Computed values

- VCaO2 (R-3m), transition: Néel: r2SCAN+U fit to orders paramagnetic Curie temperature θp by total-energy mapping of magnetic orders -791 K